Simulation summary

* WPt3 (space group Pmmn), (100) facet, film 9.1 angstroms in thickness: r2SCAN meta-GGA mean nearest-neighbour distance 2.666 angstrom, z_max − z_min of the slab's atomic positions 6.892 angstrom, separation of the closest pair of atoms 2.608 angstrom
* rubidium hydrogen sulfide (space group Cmcm), (100) facet, film 4.9 angstroms in thickness: MS1 (remark: doubtful: it includes the strain energy of another functional's geometry) surface energy γ 0.15 J m-2
* 1T-Li2NiO2, (0001) facet, film 14.8 angstroms in thickness: MACE-MPA-0 (machine-learned potential) surface energy γ 0.54 J m-2
* Mg3Y3IrZn2 (space group P-62m), (10-10) facet, film 12.3 angstroms in thickness: r2SCAN meta-GGA work function φ 3.03 eV